Simulation summary

optPBE-vdW gives the (001) surface of BaSn2O3 [Imma] (10.3 Å film) an ionisation energy of 4.38 eV.

vdW-DF3-opt1 predicts that a (010) slab of Sn2STe [Pmc21, orthorhombic] (thickness t = 13.8 Å) has an ionisation energy of 4.91 eV.

HSEsol gives the (010) surface of Ca2SnSe4 [Pbam] (5.8 Å film) an ionisation energy of 5.70 eV.

HISS predicts that a film, in (11-20) orientation, of KZnP (film thickness ~10 Å, plane indexed on the ordered lattice, Na replacing the outermost K atoms) has an ionisation energy of 4.39 eV.

HSE06 predicts that a film, in (010) orientation, of Li2PbO3 (~14 Å thick, outermost Pb replaced by Cr) (remark: doubtful: this k-mesh is coarse for a metal) has an ionisation energy of 6.99 eV.

TASK predicts that a (100) slab of CaBe2N2 [I4/mcm, tetragonal] (thickness t = 5.5 Å) has an ionisation energy of 4.56 eV.

GAM predicts that a (11-20) slab of Li2TiN2 [P-3m1, trigonal] (thickness t = 6.1 Å) has an ionisation energy of 3.82 eV.

HLE16 predicts that a (110) slab of In2SbBi [I-42d, tetragonal] (thickness t = 7.0 Å) has an ionisation energy of 5.37 eV.